DFT results

- InNbS3, 2D form: LDA (remark: doubtful) work function φ 4.50 eV
- chromium germanium tritelluride (CrGeTe3), 2D form, under an in-plane biaxial strain of -1.2%: PBEsol work function φ 4.68 eV
- O4TiV, 2D form, under an in-plane biaxial strain of +0.8%: PBE work function φ 6.35 eV
- WTe2, sheet, +2% uniaxial strain in its plane, at right angles to a shortest lattice vector: PBEsol work function φ 4.45 eV
- HfMoS4, 2D form, under an in-plane biaxial strain of +1.5%: revTPSS work function φ 6.25 eV
- Re3S4Se2, sheet: PBEsol work function φ 4.26 eV
- GeSc2Te4, 2D form, under an in-plane biaxial strain of +2.4%: rev-vdW-DF2 (remark: doubtful) work function φ 5.04 eV
- iridium(IV) oxide (IrO2), 2D form, under an in-plane biaxial strain of +2%: r2SCAN+SOC work function φ 6.61 eV
- ClInPTa, 2D form, under an in-plane biaxial strain of +3%: PBE (remark: doubtful) work function φ 4.16 eV
- HfPtSe10, 2D form, lattice fixed to that of HfZrSe10: HSE06 (remark: doubtful: this k-mesh is coarse for a metal) work function φ 5.12 eV
- copper monoxide (CuO), 2D form: PBEsol work function φ 5.00 eV
- VSnSe3S, sheet, +0.8% biaxial strain in its plane: PBE work function φ 5.47 eV
- Te8VWZr2, 2D form: LDA (remark: not the ground state) work function φ 4.85 eV
- Se4TiZr, 2D form: PBEsol work function φ 5.37 eV
- Re2S3Se, sheet: HSEsol (remark: doubtful: this k-mesh is coarse for a metal) work function φ 5.08 eV
- MoTe4W, 2D form, uniaxial strain of +2% parallel to the shortest primitive vector, no Poisson relaxation: PBE work function φ 4.53 eV
- vanadium oxymonochloride (VOCl), 2D form, under an in-plane biaxial strain of -2.4%: LDA work function φ 5.18 eV
- NbSbSe4, 2D form, under an in-plane biaxial strain of +1.5%: RPBE work function φ 5.30 eV
- tantalum disulphide (TaS2), 2D form: PBEsol work function φ 5.11 eV
- Sr2FeO2I2, sheet: PBEsol work function φ 3.84 eV
- MoS4Ta, 2D form: r2SCAN work function φ 6.08 eV
- HfSe6Ti, 2D form, lattice fixed to that of HfTiS6: HSE06 (remark: doubtful: this k-mesh is coarse for a metal) work function φ 5.81 eV
- Mo2STe7W2, 2D form, under an in-plane biaxial strain of +1.5%: LDA (remark: doubtful) work function φ 4.74 eV
- F2Li, 2D form: HSEsol (remark: doubtful: this k-mesh is coarse for a metal) work function φ 10.69 eV
- TaMoO4, sheet, +0.75% biaxial strain in its plane: r2SCAN work function φ 7.47 eV
- Sn2S3Te, sheet: r2SCAN (remark: doubtful: the cells may differ in a second way, such as a distortion that only some of them made, so their differences needn't come from the stated change) work function φ 5.21 eV
- GaLiSSe, 2D form: LDA (remark: doubtful: the cell's symmetry or starting geometry may have kept it from a lower structure) work function φ 6.64 eV
- MoReS4, 2D form, uniaxial strain of +0.5% in the sheet plane, transverse to the shortest primitive vector: PBE work function φ 4.47 eV
- MoTe4Ti, 2D form: PBE (remark: doubtful) work function φ 4.85 eV
- HfS4V, 2D form, uniaxial strain of +1.6% in the sheet plane, transverse to the shortest primitive vector: PBE work function φ 5.96 eV
- HfSe4W, 2D form: HSE03 (remark: doubtful: this k-mesh is coarse for a metal) work function φ 5.82 eV
- NbWSe4, sheet, +1% biaxial strain in its plane: PBE work function φ 5.34 eV